Computed values

SiGeN2O in P1, +0.75% biaxial strain in the (001) plane; HSE06; V/N 12.4 A^3/atom
MoNi5 in P-62m; HSE06; V/N 11.1 A^3/atom
InAlPSb in Pmm2; SCAN+rVV10; V/N 26.7 A^3/atom
CoN in F-43m, -4.5% uniaxial strain along [110]; PBEsol; V/N 9.1 A^3/atom